r²SCAN gives Sn7Ge3O20 (P2/c) a computed band gap of 2.2 eV.